1. Y3InS6 [R3]: r2SCAN magnetization M 0.00 Bohr magnetons per atom
2. Nb2ScO6 [P2_1/c]: r2SCAN (remark: the magnetic order is undecided) magnetization M 0.11 Bohr magnetons per atom
3. GaScN2 [Pmc2_1]: r2SCAN magnetization M 0.00 Bohr magnetons per atom
4. Cu2TmGe2 [I4/mmm]: r2SCAN+rVV10 (remark: 4f moments left out) magnetization M 0.00 Bohr magnetons per atom
5. SnBeAg2Te4 [I-4]: r2SCAN magnetization M 0.00 Bohr magnetons per atom
6. In4As3Se [I-42m]: r2SCAN+rVV10 magnetization M 0.00 Bohr magnetons per atom
7. AuBa8N4 [R-3m]: r2SCAN+rVV10 magnetization M 0.00 Bohr magnetons per atom
8. Ti2MnCaO6 [P4_2mc]: r2SCAN+U magnetization M 0.00 Bohr magnetons per atom
9. ZnPtCe [Pnma]: r2SCAN (remark: the magnetic order is undecided) magnetization M 0.34 Bohr magnetons per atom
10. Ag3Zr2 [P4/nmm]: r2SCAN magnetization M 0.00 Bohr magnetons per atom
11. HgCd3Te4 [P-43m]: r2SCAN magnetization M 0.00 Bohr magnetons per atom
12. CBr3F [Pnma]: HSE06+D3 magnetization M 0.00 Bohr magnetons per atom
13. Ir2SrSi2 [I4/mmm]: revTPSS magnetization M 0.00 Bohr magnetons per atom
14. NiO [Fm-3m]: r2SCAN+rVV10 magnetization M 0.00 Bohr magnetons per atom
15. Sc6Te2S [P2_1/c]: r2SCAN magnetization M 0.00 Bohr magnetons per atom
16. tsumoite (BiTe): r2SCAN+D4 magnetization M 0.00 Bohr magnetons per atom
17. In3Se2S2 [C2/m]: PBEsol magnetization M 0.00 Bohr magnetons per atom
18. Ba2GeO4 [Pnma]: r2SCAN0 magnetization M 0.00 Bohr magnetons per atom
19. MoSn2O6 [P2_1/c]: HSE06 magnetization M 0.00 Bohr magnetons per atom
20. In2SrAs2 [P2/m]: r2SCAN magnetization M 0.00 Bohr magnetons per atom
21. Zn2CaF6 [P-31m]: r2SCAN magnetization M 0.00 Bohr magnetons per atom
22. AlSiTe [P-3m1]: r2SCAN magnetization M 0.00 Bohr magnetons per atom
23. Zn4Cu4Ca3 [I-43m]: r2SCAN magnetization M 0.00 Bohr magnetons per atom
24. Ti4O [Pmmm]: r2SCAN magnetization M 0.00 Bohr magnetons per atom
25. In4Zr3Li [P4/mmm]: r2SCAN+rVV10 magnetization M 0.00 Bohr magnetons per atom
26. AlCuTeSe [Cc]: HSEsol magnetization M 0.00 Bohr magnetons per atom
27. AlZr3O [Pm-3m]: r2SCAN (remark: the magnetic order is undecided) magnetization M 0.15 Bohr magnetons per atom
28. ZnAg2Ba6 [Fmmm]: r2SCAN magnetization M 0.00 Bohr magnetons per atom
29. Si3C [P-4m2]: r2SCAN magnetization M 0.00 Bohr magnetons per atom
30. NbLiO2 [P6_3/mmc]: HSE06 magnetization M 0.00 Bohr magnetons per atom
31. gamma-In2S3 [P-3m1]: HSE06+D3 magnetization M 0.00 Bohr magnetons per atom
32. Cr2YSbO8 [P2_1]: r2SCAN+U magnetization M 0.17 Bohr magnetons per atom